Calculated properties

When a surface Ta atom (bonded to 5 N, and to Cl of the adsorbate; 0.6 Å below the adsorbate-free surface's top heavy atom) beside intact adsorbed AlMe2Cl on bare cubic TaN(100), distorted (coverage 0.65 per nm²) is calculated with RPBE ΔSCF on r²SCAN+rVV10 geometries (remark: its lab check passed, but had no case like this; the thin slab distorts; the surface is metastable, as it has a lower form; the slab is probably too thin, so it may be 0.4 eV off), the binding energy offset of the tantalum 4f7/2 photoemission peak from the substrate's own peak is -0.14 eV.
When a Ta atom (in Cl4Ta; bonded to 4 Cl, and to 4 Al of the surface) of the adsorbed product of the step TaCl5 → TaCl4* + Cl* on bare (111)-oriented aluminum surface (0.91 nm⁻² coverage) is calculated with r²SCAN ΔSCF on r²SCAN+rVV10 geometries (remark: not checked against measurements; the product may have lower forms; less sure for a transition metal in a compound), the XPS chemical shift of Ta 4f7/2 vs. Ta bonded to 5 Cl in TaCl5(g) (adsorbate-free surface work function added) is -5.92 eV, the initial-state Ta 4f7/2 binding energy shift (vs. Ta bound to 5 Cl in gaseous TaCl5, work function of the adsorbate-free surface added) is -2.60 eV and the final-state (FS) term of the Ta 4f7/2 CLS (ref. Ta bound to 5 Cl in TaCl5 gas, adsorbate-free surface WF added) is -3.32 eV.
When a Ta atom (in C12H29N3Ta; bonded to 3 N, and to 2 O of the surface) of the adsorbed product of the step O-H* + Ta(NtBu)(NEt2)3 → O-Ta(NtBu)(NEt2)2* + HNEt2 on hydroxylated hexagonal La2O3(0001), with 10.0 OH per nm² (coverage 0.83 per nm²) is calculated with r²SCAN ΔSCF on r²SCAN+rVV10 geometries (remark: not checked against measurements; one of several forms of this termination; the surface is metastable, as it has a lower form; the product may have lower forms; a little less sure, as it converged slowly; less sure for a transition metal in a compound), the core-level Ta 4f7/2 binding-energy shift (relative to Ta bonded to 4 N in gaseous Ta(NtBu)(NEt2)3) is -1.07 eV and the final-state (screening) part of the Ta 4f7/2 shift (relative to Ta bonded to 4 N in gaseous Ta(NtBu)(NEt2)3) is -0.77 eV.
We ran RPBE ΔSCF on r²SCAN+rVV10 geometries on a Ta atom (in Cl4Ta; bonded to 4 Cl, and to 3 Rh of the surface) of the adsorbed product of the step TaCl5 → TaCl4* + Cl* on bare Rh(111) (coverage 1.01 per nm²) (remark: not checked against measurements; the product may have lower forms; less sure for a transition metal in a compound) and found that its XPS chemical shift of Ta 4f7/2 vs. Ta bonded to 5 Cl in TaCl5(g) (adsorbate-free surface work function added) is -4.20 eV.
We ran HSE06 ΔSCF on r²SCAN+rVV10 geometries on a Ta atom (in C8H24N4Ta; bonded to 4 N, and to O of the surface) of the adsorbed product of the step O-H* + Ta(NMe2)5 → O-Ta(NMe2)4* + HNMe2 on hydroxylated wurtzite ZnO(10-10) slab with surface densities of 3.0 terminal OH, 3.0 bridging OH and 3.0 H2O per nm² (0.75 nm⁻² coverage) (remark: not checked against measurements; the product may have lower forms; less sure for a transition metal in a compound) and found that its core-level shift ΔEB of Ta 4f7/2 referenced to Ta bonded to 5 N in isolated PDMAT molecules is -0.30 eV.
When a Ta atom (bonded to 5 Cl, and to O of the surface) of intact adsorbed TaCl5 on clean m-HfO2(-111) (0.76 nm⁻² coverage) is calculated with r²SCAN ΔSCF on r²SCAN+rVV10 geometries (remark: not checked against measurements; less sure for a transition metal in a compound), the shift in Ta 4f7/2 core ionisation energy relative to tantalum attached to 5 Cl in TaCl5 gas is -1.76 eV, the initial-state part of BE(Ta 4f7/2) − BE(4f7/2 of Ta bonded to 5 Cl in TaCl5 gas) is -0.49 eV and the electronic relaxation part of the tantalum 4f7/2 XPS shift, referenced to Ta attached to 5 Cl in TaCl5 vapour is -1.27 eV.
When a surface Ta atom (bonded to 6 O, and to O of the adsorbate; 3.7 Å below the adsorbate-free surface's top heavy atom) beside the adsorbed product of the step O-Hf(C5H5)(NMe2)2* + H2O → O-Hf(C5H5)(NMe2)(OH)* + HNMe2 (earlier: HfCp(NMe2)3 binds at O-H and loses NMe2 as HNMe2) on OH-terminated amorphous Ta2O5 (4.7 OH nm⁻²) (0.79 nm⁻² coverage) is calculated with HSE06 ΔSCF on r²SCAN+rVV10 geometries (remark: its lab check passed, but had no case like this; one small patch, and a learned potential made the glass; the surface is metastable, as it has a lower form; the product may have lower forms; less sure for a transition metal in a compound), the binding energy offset of the tantalum 4f7/2 photoemission peak from the substrate's own peak is -0.11 eV.